- CdZn4Se5 [R3m], -0.75% biaxial strain in the (0001) plane: HSE06 perpendicular strain ε⊥ along the (0001) normal 0.490 %
- K3Au3H4F2 [Cm]: GGA-PBEsol hole conductivity effective mass (directional harmonic mean) 1.536 m_0
- InGa2P3 [P3m1], under biaxial strain of +1.6% in the (0001) plane: PBEsol on HSE06 bands with spin–orbit coupling direction-averaged μe at 300 K 1850 cm2/V·s, average electron mobility μe parallel to the strain plane at 300 K 2083 cm2/V·s, 300 K electron mobility, perpendicular to the plane of strain 1385 cm2/V·s, orientation-averaged mobility of holes at 300 K 160.8 cm2/V·s, μp (∥ strained plane, avg., 300 K) 196.3 cm2/V·s, μh (300 K, perpendicular to the strained plane) 89.87 cm2/V·s
- ZrSc2Pt3Pd3In3 [Imm2]: LDA (remark: doubtful: it includes the strain energy of another functional's geometry) ΔHf -0.88 eV per atom